Computed values

Q: What does r2SCAN with HSE06 band edges give for silicon incorporated on the aluminum sublattice (Si<sub>Al</sub>) in MgTiIrAl (F-43m) (growth conditions giving the lowest defect formation energy)?
A: The midgap formation energy is 0.92 eV.

Q: What does r2SCAN+rVV10 with HSE06 band edges give for selenium incorporated on the sulfur sublattice (Se<sub>S</sub>) in P<sub>2</sub>S<sub>7</sub> (P2<sub>1</sub>/c) (4e site at (0.03, 0.65, 0.82), most favorable growth conditions for the defect) (remark: further charges may be stable)?
A: The E<sub>f</sub>(q = 0, E<sub>F</sub> = E<sub>VBM</sub>) is 0.16 eV.